Simulation summary

[r2SCAN] TiSi (titanium monosilicide) in Cmmm, #65, (010) facet, 4.1 Å thick film: mean density of states in a window of roughly ±0.2 eV centred on EF = 0.395 states/eV per atom
[WC] D022 Ni3V in I4/mmm, #139, (100) facet, 3.5 Å thick film: mean density of states in a window of roughly ±0.2 eV centred on EF = 1.589 states/eV per atom
[PBEsol] CaIn intermetallic in I4/mmm, #139: mean density of states in a window of roughly ±0.2 eV centred on EF = 0.416 states/eV per atom
[PBE] ordered Hf0.5Zr0.5C in P4/mmm, #123, (110) facet, 4.6 Å thick film (remark: doubtful): mean density of states in a window of roughly ±0.2 eV centred on EF = 0.073 states/eV per atom